Calculated properties

With RPBE, we obtain for an isolated Mo atom adsorbed at the B-type ledge of Al(111) (triangular microfacet geometry) (remark: the same calculation in r2SCAN+rVV10 missed its lab check on barriers; the adatom is metastable, as it's lower once it enters or rearranges the surface; it may sink or react before it hops; functionals disagree on its spin) a hopping barrier along the step's foot of 0.225 eV.